- AsBaNaTe₃ (space group #147): r2SCAN+D3 computed VBM–CBM gap 1.66 eV
- ZnWN₂ (zinc tungsten nitride) (space group #186): HSE06 hybrid DFT computed VBM–CBM gap 0.32 eV
- AgBiHfO₆Ti (space group #146): r2SCAN meta-GGA computed VBM–CBM gap 2.94 eV
- brucite H₂MgO₂: HSE06 hybrid DFT computed VBM–CBM gap 6.45 eV